First-principles data

C₁₆H₁₄F₃N₅O in P2₁, #4
functional: r2SCAN+rVV10 shifted to the HSE06 gap
n∞: 1.70
ion-clamped dielectric constant: 2.89
refractive index at 589 nm: 1.73
double refraction at long wavelengths: 0.215
birefringence at 589 nm: 0.234
Abbe's number: 30

C₁₀H₁₈Cl₂CoN₆ in P1̄, #2
functional: r2SCAN+rVV10 shifted to the HSE06 gap
n∞: 1.66
ion-clamped dielectric constant: 2.76
refractive index at 589 nm: 1.69
double refraction at long wavelengths: 0.102
birefringence at 589 nm: 0.114
Abbe's number: 37

Cs₂RhCl₂F₄ in I4/mmm, #139
functional: r2SCAN shifted to the HSE06 gap
n∞: 1.71
ion-clamped dielectric constant: 2.93
refractive index at 589 nm: 1.76
double refraction at long wavelengths: 0.154
birefringence at 589 nm: 0.178
direct absorption onset at α = 1 μm⁻¹: 4.60 eV

Mn6O5F7 in P1
functional: r2SCAN+U shifted to the HSE06 gap
n∞: 2.07
ion-clamped dielectric constant: 4.27
refractive index at 589 nm: 2.39
double refraction at long wavelengths: 0.442
birefringence at 589 nm: 0.743
direct absorption onset at α = 1 μm⁻¹: 2.21 eV

Zr₂Ir₂BiAs in Pm, #6
functional: r2SCAN shifted to the HSE06 gap
n∞: 4.04
ion-clamped dielectric constant: 16.3
refractive index at 589 nm: 4.67
double refraction at long wavelengths: 0.016
birefringence at 589 nm: 0.047
direct absorption onset at α = 1 μm⁻¹: 0.92 eV

TiCl₄·5H₂O in C2/c, #15
functional: r2SCAN+rVV10 shifted to the HSE06 gap
n∞: 1.76
ion-clamped dielectric constant: 3.09
refractive index at 589 nm: 1.82
double refraction at long wavelengths: 0.086
birefringence at 589 nm: 0.106
Abbe's number: 17

Sm10S19 in P42/n
functional: r2SCAN shifted to the HSE06 gap
n∞: 2.80
ion-clamped dielectric constant: 7.84
refractive index at 589 nm: 3.11
double refraction at long wavelengths: 0.230
birefringence at 589 nm: 0.376
direct absorption onset at α = 1 μm⁻¹: 2.34 eV

Li₃Dy₂ErS₆ in C2/m, #12
functional: r2SCAN shifted to the HSE06 gap
n∞: 2.32
ion-clamped dielectric constant: 5.40
refractive index at 589 nm: 2.44
double refraction at long wavelengths: 0.096
birefringence at 589 nm: 0.118
Abbe's number: 15

RbFeOsO₆ in P312, #149
functional: r2SCAN+U shifted to the HSE06 gap
n∞: 2.32
ion-clamped dielectric constant: 5.38
refractive index at 589 nm: 2.76
double refraction at long wavelengths: 0.282
birefringence at 589 nm: 0.622
direct absorption onset at α = 1 μm⁻¹: 1.74 eV

Tl₃AgMo₂O₈ in P3̄m1, #164
functional: r2SCAN shifted to the HSE06 gap
n∞: 2.16
ion-clamped dielectric constant: 4.66
refractive index at 589 nm: 2.23
double refraction at long wavelengths: 0.029
birefringence at 589 nm: 0.027
Abbe's number: 22

Tl₂U₂Se₅ in Cmce, #64
functional: r2SCAN+rVV10 shifted to the HSE06 gap
n∞: 3.16
ion-clamped dielectric constant: 10.0
refractive index at 589 nm: 3.41
double refraction at long wavelengths: 0.307
birefringence at 589 nm: 0.282
direct absorption onset at α = 1 μm⁻¹: 1.37 eV

Rb₂WI₂Br₄ in I4/mmm, #139
functional: r2SCAN+U+rVV10 shifted to the HSE06 gap
n∞: 2.09
ion-clamped dielectric constant: 4.37
refractive index at 589 nm: 2.33
double refraction at long wavelengths: 0.001
birefringence at 589 nm: 0.155
direct absorption onset at α = 1 μm⁻¹: 2.19 eV

CaSiP₂ in C2/c, #15
functional: r2SCAN shifted to the HSE06 gap
n∞: 2.91
ion-clamped dielectric constant: 8.49
refractive index at 589 nm: 3.27
double refraction at long wavelengths: 0.039
birefringence at 589 nm: 0.060
direct absorption onset at α = 1 μm⁻¹: 2.29 eV

CaTiSeO₆ in P3̄1c, #163
functional: r2SCAN shifted to the HSE06 gap
n∞: 1.97
ion-clamped dielectric constant: 3.89
refractive index at 589 nm: 2.02
double refraction at long wavelengths: 0.153
birefringence at 589 nm: 0.173
Abbe's number: 28

C₅H₇NO₃ in Fdd2, #43
functional: r2SCAN+rVV10 shifted to the HSE06 gap
n∞: 1.65
ion-clamped dielectric constant: 2.72
refractive index at 589 nm: 1.68
double refraction at long wavelengths: 0.225
birefringence at 589 nm: 0.249
Abbe's number: 32

Li₂RuH₆ in Immm, #71
functional: r2SCAN shifted to the HSE06 gap
n∞: 2.42
ion-clamped dielectric constant: 5.84
refractive index at 589 nm: 2.60
double refraction at long wavelengths: 0.514
birefringence at 589 nm: 0.762
direct absorption onset at α = 1 μm⁻¹: 2.93 eV